Simulation summary

compound & space group & system & theory & remark & result \\
\hline
ruthenium monoaluminide & #221 & (110) APB, displacement vector 1/2[11̄1], after lateral sliding from the ideal structure, 2% in-plane biaxial compressive strain & DFT-r2SCAN & this method missed its lab check & fault energy 554 mJ/m² \\
gas-phase reaction Ga(NEtMe)3 + H2S → Ga(NEtMe)2(SH) + HNEtMe & - & - & ωB97M(2)//PBE0-D3(BJ) & not checked against measurements & reaction enthalpy at 298 K -60.7 kJ/mol \\
gaseous AlC4Cl2H10N in the saturated vapor over solid Al2(NHtBu)2Cl4 & - & molecular crystal, SG P21/c, 2 f.u./primitive cell, hypothetical packing modeled on the Ga analog & r²SCAN-D4//rev-vdW-DF2 & the same calculation in rev-vdW-DF2 missed its lab check on differences between like compounds; melting and decomposition are ignored; this method overstates metal-organics' vapor pressures, on average over tenfold; a very soft mode may overstate the entropy and pressure & mole fraction (at the temperature where the vapor pressure is 1 Torr) 2.4e-14 \\
organosilicate glass (SiCOH) with two methyl groups to three Si (modelled as Si27C18O45H54) & - & one NH3 molecule, at one cell's lowest site, centred 1.19 Å from the nearest atom of the undisturbed glass, closest contact H to H 2.44 Å, at rest & r²SCAN+rVV10 & the glass is a bond-switching model & Bader charge of the molecule 0.00 e; longest bond length in the molecule 1.021 Å; largest displacement of an atom of the glass 2.12 Å; strain energy of the glass 0.06 eV; strain energy that stays once the gas is removed 0.04 eV \\
Si₀.₅Ge₀.₅(100)-(2×1) slab with every dimer atom bonded to a single F & - & etch step (*Ge)2(*SiF)GeF + HF(g) → (*Ge)2GeF2 + *SiHF (HF breaking the Ge-Si dimer bond), surface area of 1.22 nm² per cell & r²SCAN+rVV10 & this method missed its lab check on barriers; one random arrangement of the alloy & activation barrier (from the adsorbed state) 1.58 eV; transition-state energy (relative to the separated reactants) 1.11 eV; reverse barrier 2.02 eV \\
indium gallium zinc oxide & #10 & O self-interstitial complexed with Ga on the Zn site, Ga and Zn ordered in rows, charge 0, spin 1/2, about C1 symmetry, nucleus: O with 2 Ga at 1.81 to 1.88 Å, part of the defect and with the most spin & DD-PBE0 on HSE06 geometries & this charge is never the stable one; the sign means little, as η is near 1 & quadrupole coupling eQVzz/h of ¹⁷O -9.11 MHz \\
wurtzite GaN & P63mc & Fe on Ga's site next to a vacancy of N, charge +3, spin 5/2, about C3v symmetry, nucleus: Ga with 4 N at 1.93 to 2.08 Å, 4.41 Å from the atom with the most spin & PBEsol on HSE06 geometries & - & quadrupole coupling eQVzz/h of ⁶⁹Ga 29.8 MHz; net spin on the atom (in its Voronoi cell) 0.023 electrons \\
bare Ru(0001) versus methylated amorphous SiO2 (a model of SiOCH), with 2.8 Si-CH3 and 1.4 OH per nm² & - & initial uptake of bis(ethylcyclopentadienyl)ruthenium after the inhibitor trimethoxy(propyl)silane (100 Pa; a full layer wherever it stays), precursor at 10 Pa & transition-state theory on rev-vdW-DF2//r²SCAN+rVV10 (no better than guessing on published processes) & this method missed its lab check on sticking probabilities; first steps on ideal surfaces, not a film's selectivity; one patch of a glass that a learned potential made; the limits are for a further step that takes 1 s or no time; the slab may have a lower form; this approach missed its lab check on selectivity; uptake on Ru(0001) is rough; uptake on SiOCH may be too high & lower limit of log10 of the uptake rate on Ru(0001) over that on SiOCH (150 °C) 0.5; upper limit of log10 of the uptake rate on Ru(0001) over that on SiOCH (150 °C) 3.4 \\
Co(0001) with adsorbed CH₃C(CH₂)OH & - & - & detailed balance with unit sticking on r²SCAN+rVV10//rev-vdW-DF2 & the same calculation in rev-vdW-DF2 missed its lab check on binding energies & log10 of the desorption rate constant in s⁻¹ (200 °C) 4.1; log10 of the desorption rate constant in s⁻¹ (300 °C) 6.5; log10 of the desorption rate constant in s⁻¹ (400 °C) 8.2 \\
low-cristobalite SiO₂ (101) facet terminated by single silanols at 4.9/nm² & - & C atom (in C12H29HfN3; bonded to 3 H and C; one of 6 alike) of the adsorbed product of the step O-Hf(NEt2)3* + H → O-Hf(NEt2)2(NEtCHMe)* + H2 (earlier: Hf(NEt2)4 binds at O-H and loses NEt2 as HNEt2), adsorption density 0.61 nm⁻² & PBEsol ΔSCF on r²SCAN+rVV10 geometries & its lab check passed, but had no case like this; the product may have lower forms & core-level C 1s binding energy (from the vacuum level of the adsorbate-free surface, calibrated to one measured line) 289.91 eV \\
the reaction SiF2* → SiF* + F* on Si-terminated hexagonal MoSi2(10-11) & - & - & r²SCAN+rVV10//rev-vdW-DF2 & not checked against measurements & reaction energy (each species adsorbed separately) 0.05 eV \\
bare TiN(100) slab & - & reaction [C2H2N3]* + MoO2Cl2 → Cl* + [C2H2N3]MoO2Cl* at a full inhibitor layer of 1,2,4-triazole (bound by triazole → C2H2N3* + ½ H2; 5.6 per nm²), less one molecule per cell,, lateral cell area 1.78 nm², under 10 Pa of gas & transition-state theory on optB88-vdW//r²SCAN+rVV10 & not checked against measurements; in the adsorbed product the ligand only bridges to the surface; with estimated vibrations & log10 of the reverse rate constant in s⁻¹ (400 °C) -0.5 \\
bare Ru(0001) & - & reaction Hf(MeCp)2Me(OMe) → Hf(MeCp)2(OMe)* + Me* (Hf(MeCp)2Me(OMe) = methoxo(methyl)bis(methylcyclopentadienyl)hafnium) at a full inhibitor layer of butanethiol (bound by BuSH → C4H9S* + ½ H2; 5.7 per nm²), less one molecule per cell,, 1.57 nm² cell & r²SCAN+rVV10 & not checked against measurements; a product has no bond to the surface, and might desorb & reaction energy (from the separated reactants to the adsorbed products) 0.42 eV \\
one chlorine atom introduced into the amorphous TaN structure & - & mean across supercells, equilibrium occupancy θ = 0.5 at the most stable site, ideal Cl₂ gas & DFT-r2SCAN & not checked against measurements; a most stable site has a host atom moved to another place, and a lower one may have been missed; the glass itself settled at a site, which makes this unsure; a learned potential made the glass & log10 of the gas pressure in bar (25 °C) -14.3; log10 of the gas pressure in bar (100 °C) -9.5; log10 of the gas pressure in bar (400 °C) -1.1 \\
inward diffusion of H at the Si-terminated CoSi2(111) surface & - & the most weakly bound atom of an adsorbed layer of 10.1 H atoms/nm² (5 per cell), with the others left on the surface, from its most stable site on the surface to that up to 2.58 Å deep, no tunneling & RPBE + harmonic transition-state theory on rescaled rev-vdW-DF2 geometries and vibrations & not checked against measurements; the thin clean slab is slightly more stable with its upper planes slid; rough, as the saddle is mainly a motion of other atoms; the saddle leads to a state with another adatom moved & log10 of the rate constant in s⁻¹ (200 °C) -5.3; log10 of the rate constant in s⁻¹ (300 °C) -2.1; log10 of the rate constant in s⁻¹ (400 °C) 0.2 \\
carborundum & #186 & Si vacancy at the a-type threading edge dislocation, 4H crystal, dislocation running along [0001], b = 1/3⟨11-20⟩, plane of glide (11̄00), energetically preferred core of those found, line coverage of one defect per 10.1 Å & HSE06 on r²SCAN geometries & the same calculation in r2SCAN missed its lab check in Si; may not be converged with the cell's size; a better reconstructed core would probably bind less; a neighbour fills the vacancy at the core or in the bulk & binding energy to the dislocation (positive if they attract, Fermi level 0.97 eV above the valence band) 5.33 eV; binding energy to the dislocation (positive if they attract, Fermi level 1.89 eV above the valence band) 6.33 eV \\
gas-phase reaction Ti(NH2)2(NMe2)2 → Ti(NH2)2(NMe2) + NMe2 & - & - & ωB97M(2)//PBE0-D3(BJ) & not checked against measurements & bond dissociation enthalpy at 298 K 327.6 kJ/mol \\
F atom elimination from CoF₂ upon gas-phase electron capture to leave the CoF⁻ anion & - & - & ωB97M-V//ωB97X-D3(BJ) & not checked against measurements & thermochemical threshold energy at 0 K 3.84 eV \\
Ta(NtBu)(NEt2)3 adsorbed on amorphous HfO2 with 6.7 OH per nm² & - & coverage 0.42 per nm², reacted: TaC16H40N4 (with H from the surface, on O) & ωB97M-V//r²SCAN+rVV10 & not checked against measurements; one small patch, and a learned potential made the glass; other products may be lower & reactive adsorption energy from the gas (negative if exothermic) -2.07 eV \\
initially bare W(110), after adsorbing 3.5 H per nm² & - & reaction 1/2 H2(g) → H(surface), 0.85 nm² cell & r²SCAN+rVV10 & this method missed its lab check & mean reaction energy (from zero up to this coverage) -0.88 eV; mean reaction energy (from 1.2 per nm² up to this coverage) -0.89 eV \\
indium monophosphide & - & vacant In site, net spin moment: 1 μB for charge -2, 0 μB for charge -3 & HISS & - & mass-weighted displacement ΔQ between the charge states (-2/-3) 4.71 amu^½ Å; largest displacement of an atom between the charge states (-2/-3) 0.44 Å \\
Cu2O(100) with 5.6 bridging OH per nm² (a model of copper's native oxide) & - & reaction RuCpEt(CO)2 → C9H9O2Ru* + H* (by C-H scission; RuCpEt(CO)2 = dicarbonyl(cyclopentadienyl)(ethyl)ruthenium), 1.43 nm² cell & HSE06-D3(BJ)//r²SCAN+rVV10 & not checked against measurements & reaction energy (from the separated reactants to the adsorbed products, with the surface annealed) -0.82 eV \\
H-doped SnO₂ (P42/mnm, 3.12% of O sites substituted, 1.7×10²¹ cm⁻³) & - & periodic dopants in charge state q = 0, undoped lattice parameters from r2SCAN, w/o SOC & HSE06 on r²SCAN geometries & not checked against measurements & shift of the valence band edge on doping (aligned at the host's cores) -0.078 eV; spectral weight kept by the valence band edge 93 %; share of the valence band edge on H 0.0 %; shift of the conduction band edge on doping (aligned at the host's cores) 0.205 eV; spectral weight kept by the conduction band edge 91 %; share of the conduction band edge on H 3.0 % \\
gaseous GaF3(NHMe2) & - & - & PBE0-D3(BJ) & - & dipole moment 6.76 D; HOMO energy -9.66 eV; calculated HOMO-LUMO gap 8.82 eV; zero-point energy 269.7 kJ/mol; standard entropy at 298 K 408 J/(mol K); harmonic wavenumber of the strongest infrared band 686 cm-1 \\
the gas-phase reaction Ru(chd)(CO)2 + C6H5OH → RuH(OC6H5)(chd)(CO)2 & - & second reactant: a molecular model of a phenolic hydroxyl; surface modeled: an oxidised carbon mask, or a resist; chd: 1,3-cyclohexadiene & PW6B95-D3(BJ)//ωB97X-D3(BJ) & not checked against measurements & activation enthalpy at 298 K (from separated reactants, singlet path) 83.9 kJ/mol \\
the aqueous cleavage of the Si-N bond of SiF3-NH2 (a cluster model of silicon nitride) by OH⁻ & - & 3 further explicit waters, etchant at 1 mol/L, associative path & r²SCAN-D4/SMD//B3LYP-D4 & this method missed its lab check; ωB97M-V's Si-N barriers are far below those from measured etch rates & Gibbs energy barrier at 25 °C (largest rise from the reactants or any minimum reached first) 34.7 kJ/mol; log10 of the Eyring rate per bond in s⁻¹ (25 °C, 1 mol/L of etchant) 6.7 \\
threefold-coordinated Si atom (Si_2O≡Si•) near the interface of Al-doped HfO₂/SiO₂ on Si(001) & - & 0.6 Å into the Si from interface 1, the upper (001) face of Si against SiO2, Fermi level at the VBM of Si, against H2 molecules & DFT-r2SCAN & one site in one model; not checked against measurements & formation energy from the H-passivated site (charge +1) 1.23 eV; formation energy from the H-passivated site (charge 0) 1.31 eV; formation energy from the H-passivated site (charge -1) 2.27 eV \\
an isolated pair of neutral Sc and Kr atoms & - & lowest electronic state found, relative to the separate atoms & scalar-relativistic ωB97M-V & not checked against measurements & interaction energy (0.6 Å apart) 765.5 eV; interaction energy (0.7 Å apart) 478.5 eV; interaction energy (0.8 Å apart) 311.5 eV; interaction energy (0.9 Å apart) 204.8 eV; interaction energy (1 Å apart) 135.7 eV; interaction energy (1.1 Å apart) 92.72 eV \\
3C-SiC:N (F-43m, 1.56% of Si sites, [N] = 7.6×10²⁰ cm⁻³) & - & periodically repeated neutral impurity with 3m point symmetry, at the pure host's r2SCAN lattice constants, SOC not included & DFT-r2SCAN & not checked against measurements; one dopant per cell can't show mixed charge states & number of free carriers per dopant in the host's bands 0.00 \\
GaCl₃(OH₂) → GaCl₃ + H₂O (gas phase) & - & - & CCSD(T)//ωB97X-D3(BJ) & not checked against measurements & bond dissociation energy at 0 K 0.80 eV \\
the gas-phase ion-pair formation e⁻ + nHexNH2 → CH3CH2CH2CH2CH2CHNH2⁺ + H⁻ + e⁻ & - & parent molecule: hexylamine & CCSD(T)//ωB97X-D3(BJ) & not checked against measurements & thermochemical threshold energy at 0 K 8.67 eV \\
HF-assisted hydrolysis of the Ge–Si bond in the SiGe cluster model Ge(SiH₃)(OH)₂-SiH₃ in aqueous solution & - & direct reaction in 1 M etchant without forming an adduct, 3 extra explicit solvent waters & ωB97M-V/C-PCM//B3LYP-D4 & this method missed its lab check; the change with temperature is unreliable; ωB97M-V's barriers for Ge and SiGe are far above those from measured etch rates & log10 of the Eyring rate per bond in s⁻¹ (80 °C, 1 mol/L of etchant) -13.3 \\